First-principles data

[r2SCAN meta-GGA] tetragonal intermetallic Ta2Mo (space group P4/mmm): a-axis length = 3.235 Å, c = 9.805 Å, mass density = 14.82 g cm⁻³, mean nearest-neighbour distance = 2.787 Å, mean bond length at the Ta site for 8-fold coordination = 2.826 Å
[DFT (PBEsol)] orthorhombic intermetallic CaLaMg4 (space group Imm2), on the lattice of CaLaIn4: theoretical band gap = 0.00 eV